According to r2SCAN+rVV10//rev-vdW-DF2, the reaction Si2Cl6* → 2 SiCl3* on Si-terminated C54-TiSi2(111) precovered with 8.8 Si per nm² (in-plane cell area 1.36 nm²) (remark: the same calculation in rev-vdW-DF2 missed its lab check on clean surfaces' barriers; DFT didn't follow the whole path) has an activation barrier from the adsorbed reactant of 1.26 eV, a reverse activation barrier from the separately adsorbed products of 2.45 eV and an energy of the transition state relative to the gas-phase reactant of 0.72 eV.
According to RPBE//rev-vdW-DF2, the elementary step *PO → *O + *P on Rh(100) has an activation barrier from the adsorbed reactant of 1.78 eV.
At the optB88-vdW//rev-vdW-DF2 level, the elementary step SiH3Cl* → SiH3* + Cl* on the Ni/Si-terminated NiSi(111) surface precovered by 0.6 iPr-dad nm⁻² (1.54 nm² cell, iPr-dad: 1,4-diisopropyl-1,4-diazabutadiene) (remark: the same calculation in rev-vdW-DF2 missed its lab check on clean surfaces' barriers; an adsorbed state may be short-lived; the saddle is mainly another motion than the bond's breaking; further bonds break past the saddle) shows an activation barrier from the adsorbed reactant of 0.22 eV.
According to rev-vdW-DF2, the dissociation of adsorbed Ir(CH2CHCH2)3 into adsorbed Ir(CH2CHCH2)2(CH2CHCH) and H on CH2CHCH2-precovered Ir(211) (2.2 CH2CHCH2 per nm²) (in-plane cell area 1.82 nm²) (remark: this method missed its lab check on clean surfaces' barriers) has an activation barrier from the adsorbed reactant of 0.22 eV, an energy of the transition state relative to the gas-phase reactant of -2.47 eV and an energy of the transition state less that on the clean surface, both relative to the gas of 2.88 eV.
According to r2SCAN+rVV10//rev-vdW-DF2, the reaction Ru(C2H5)Cp(CO)2* → Ru(C2H5)Cp(CO)* + CO* on Ru(10-15) precovered with 8.9 CO per nm² (in-plane cell area 1.69 nm²) (remark: the same calculation in rev-vdW-DF2 missed its lab check on clean surfaces' barriers) has an activation barrier from the adsorbed reactant of 0.79 eV.
At the rev-vdW-DF2 level, the reaction Mo(CH2CHCH2)Cp(CO)2* → Mo(CH2CHCH2)Cp(CO)* + CO* on Mo(321) (remark: this method missed its lab check; an adsorbate's ring lies on the surface, and has nearly left its metal) shows an activation barrier from the adsorbed reactant of 0.50 eV.
At the optB88-vdW//rev-vdW-DF2 level, Al(CH3CH(CH2)CH3)(EtCp)* → Al(CH3CH(CH2)CH3)* + (EtCp)* at the Al/Ru-terminated RuAl(110) surface (remark: the same calculation in rev-vdW-DF2 missed its lab check; an adsorbate's ring lies on the surface, and has nearly left its metal) shows an activation barrier from the adsorbed reactant of 0.14 eV.
According to rev-vdW-DF2, the reaction HiPr-amd* → iPr-amd* + H* on Al/Cu-terminated θ-CuAl2(101) (HiPr-amd: N,N'-diisopropylacetamidine, iPr-amd: N,N'-diisopropylacetamidinate) (remark: this method missed its lab check) has an activation barrier from the adsorbed reactant of 0.77 eV and an energy of the transition state relative to the gas-phase reactant of -0.67 eV.
According to r2SCAN+rVV10//rev-vdW-DF2, the reaction CH3N(CH)CH2* → CH3NCH2* + CH* on Pt(111) (remark: the same calculation in rev-vdW-DF2 missed its lab check) has an activation barrier from the adsorbed reactant of 1.26 eV.
According to r2SCAN+rVV10//rev-vdW-DF2, the reaction Hf(Cp)* → Hf(cyclo[CCHCHCHCH])* + H* on Hf/N-terminated HfN(100) (remark: the same calculation in rev-vdW-DF2 missed its lab check) has an activation barrier from the adsorbed reactant of 1.16 eV.
According to optB88-vdW//rev-vdW-DF2, the reaction CH3CC* → CH2CC* + H* on Al/Cu-terminated η2-CuAl(001) (axes b < c < a) (remark: the same calculation in rev-vdW-DF2 missed its lab check) has an activation barrier from the adsorbed reactant of 1.41 eV.
At the r2SCAN+rVV10//rev-vdW-DF2 level, I atom transfer from adsorbed AlH2I to the Al-terminated Ni2Al3(10-11) surface, leaving AlH2* (remark: the same calculation in rev-vdW-DF2 missed its lab check) shows an activation barrier from the adsorbed reactant of 0.16 eV and an energy of the transition state relative to the gas-phase reactant of -2.51 eV.
According to r2SCAN+rVV10//rev-vdW-DF2, dissociation of adsorbed CH3CH(CH3)CH3 into CH3CH(CH2)CH3* and H* on Al-terminated ZrAl3(110) (D0₂₃ structure) (remark: the same calculation in rev-vdW-DF2 missed its lab check) has an activation barrier from the adsorbed reactant of 1.43 eV and an energy of the transition state relative to the gas-phase reactant of 1.09 eV.
According to r2SCAN+rVV10//rev-vdW-DF2, the surface step SiClOC(CH3)(CHC(CH3)(O))* → SiOC(CH3)(CHC(CH3)(O))* + Cl* on the Co/Si-terminated CoSi2(110) surface (remark: the same calculation in rev-vdW-DF2 missed its lab check) has an activation barrier from the adsorbed reactant of 0.73 eV.
According to RPBE//rev-vdW-DF2, the reaction Ni(EtCp)2* → Ni(EtCp)* + (EtCp)* on Al/Ni-terminated NiAl(110) precovered with 12.2 Al per nm² (in-plane cell area 1.64 nm²) (remark: DFT didn't follow the whole path) has an activation barrier from the adsorbed reactant of 0.99 eV and an energy of the transition state relative to the gas-phase reactant of 0.89 eV.